Compound & Space group & Theory & Volume per atom [A^3/atom] \\
\hline
ordered Sn0.1Ge0.9 & Cm, #8 & DFT-PBE & 25.1 \\